{"compound": "La₄YGa₅", "space_group": "#123", "system": "(110) surface plane, film thickness 10.3 Å", "method": "HSE06 hybrid DFT", "remark": "doubtful: it includes the strain energy of another functional's geometry", "γ_surf [J m-2]": 0.92}